Calculated properties

BaGaAl (space group P6̄m2) / MACE-MPA-0 (machine-learned potential) / modulus of rigidity (Hill average): 22.40 GPa / aggregate Young's modulus Y (VRH): 55.33 GPa / c11: 67.44 GPa / c12: 20.18 GPa / c13: 19.01 GPa / c33: 61.97 GPa
IrCo3Si2 (space group Pmc21) / PBEsol+DMFT / largest persistent d-electron local moment in the paramagnet: 0.420 μB / largest equal-time local magnetic moment of any d shell: 1.444 μB
Ti₂TaSb (space group P4₂/mmc), neutral missing Sb atom (VSb), 32-atom simulation cell / mTASK / DOS within ~0.4 eV of EF: 1.147 states/eV per atom
CrAg8 (space group I4/mmm), (001) surface, 4.1 Å film / PBEsol / max. atomic spin moment ms: 4.066 μB
AuAg4 (space group R-3m) / PET-OMAD-S (machine-learned potential) / c44: 34.44 GPa / VRH Poisson's ratio: 0.357 / longitudinal sound speed in the polycrystalline material: 3.741 km/s / polycrystalline transverse sound velocity: 1.765 km/s / θD from elastic constants: 231.6 K
Hf₂Nb₂VC₅ (space group R3m), substitutional Mo on the vanadium site (Mo(V)), 1 out of 4 / r²SCAN / substitution energy E_sub: 0.73 eV
Fe₄CoAl₂ (space group R3̄m) / LDA (VWN) / DOS within ~0.2 eV of EF: 0.874 states/eV per atom / spin polarization P close to the Fermi level: 32.76 % / max. atomic spin moment ms: 2.026 μB
Nb₈Ni (space group I4/mmm), (100)-oriented surface, thickness t = 4.8 Å / HISS / computed band gap: 0.00 eV
Zr₃Se (space group I4̄), (110)-oriented surface, thickness t = 7.8 Å / LDA / WF: 3.63 eV
Ba₂NH (barium nitride hydride) (space group P3̄m1), (112̄0)-oriented surface, thickness t = 3.9 Å / SCAN / computed band gap: 0.95 eV
Ta₄NbMo₅ (space group P4/mmm), (110)-oriented surface, thickness t = 9.0 Å / r²SCAN+D3(BJ)-ATM+SOC (remark: doubtful: it includes the strain energy of another functional's geometry) / surface energy per unit area: 3.11 J/m2
MoRh2Al (space group P4/mmm), (110) surface, 9.9 Å film / HSE06 / WF: 4.56 eV